When Mo₆VTa₉ (Cm) (two widely spaced dopants) is calculated with PET-OMat-S (machine-learned potential), the energy of the pair relative to the two isolated defects is -0.073 eV.
We ran DFT (r2SCAN) on the (112̄0) GaIn₄As₅ surface (R3m) (4.2 Å thick) and found that its mean distance to the closest neighbouring atom is 2.534 Å, its slab thickness d between the centres of the outermost atoms is 2.767 Å and its minimum atomic pair distance r_min is 2.395 Å.